Computed values

PBE0-D3(BJ)/SMD//B3LYP-D4 predicts that the aqueous cleavage of the Si-N bond of Si(OPO(OH)2)(OH)2-NHSiH3 (a cluster model of nitride in phosphoric acid) by HF with H3O⁺ (3 further explicit waters, etchant at 1 mol/L, its parts already together, associative path) (remark: this method missed its lab check) has a ΔGRC relative to isolated reactants (T = 25 °C) of -7.7 kJ/mol, a relative Gibbs energy of TS1 (Si-F bond forming and H transfer, 25 °C, separated reactants taken as zero) of 4.4 kJ/mol, a ΔG of the adduct intermediate with respect to the separate reactants at 25 °C of -44.0 kJ/mol, a Gibbs free energy of TS2 (Si–N bond cleavage) relative to the separated reactants at 25 °C of -26.4 kJ/mol and a product-complex free energy at 25 °C, referenced to the free reactants of -92.1 kJ/mol.

LC-ωPBE-D3(BJ)/SMD//B3LYP-D4 gives Ge–O bond cleavage in Ge(OH)2F-OGe(OH)3 (a cluster model of GeO2) by HF2⁻ in aqueous solution (3 further explicit waters, etchant at 1 mol/L, associative path) (remark: this method missed its lab check) a ΔGRC relative to isolated reactants (T = 25 °C) of 12.5 kJ/mol, a relative Gibbs energy of TS1 (Ge-F bond forming and H transfer, 25 °C, separated reactants taken as zero) of 18.2 kJ/mol, a relative free energy ΔG of the adduct IM1 at 25 °C (separated reactants taken as zero) of -18.0 kJ/mol, a G(TS2) − G(separated reactants) for the Ge–F bond-forming and H-transfer step at 25 °C of 18.1 kJ/mol, a ΔG of the second intermediate vs. separated reactants (adduct, 25 °C) of -1.2 kJ/mol and a ΔG(separated reactants → adduct IM3) at 25 °C of -1.4 kJ/mol.